Calculated properties

## α-cristobalite SiO2(101) with 4.9 single silanols per nm², reaction O-Hf(NEtMe)3* + MeOH → O-Hf(NEtMe)2(OMe)* + HNEtMe (co-reactant's ligand exchange; following O-H* + Hf(NEtMe)4 → O-Hf(NEtMe)3* + HNEtMe; the grafted Hf is bonded to one O and one OH of the surface), 1.63 nm² cell
RPBE//r2SCAN+rVV10 results
remark: not checked against measurements
adsorption energy before reaction (negative if bound): -0.08 eV
reaction energy ΔE, separated reactants → separated products: -1.07 eV
reaction energy at the most stable site found, from separated reactants to separated products: -1.08 eV
pre-desorption reaction energy, from separated reactants to adsorbed products: -0.36 eV
ΔE<sub>des</sub> of the gaseous product: -0.71 eV